Calculated properties

Formula	Space group	System	Theory	Result
tetragonal La2ScZn intermetallic	P4mm	-	rMS-RPBEl	DOS within ~0.2 eV of EF 1.227 states/eV per atom; average vF 2.795 10⁵ m/s
tetragonal Rh3Cu intermetallic	I4/mmm	(100) surface, d_slab = 9.3 Å	GGA-PBEsol	DOS within ~0.2 eV of EF 1.791 states/eV per atom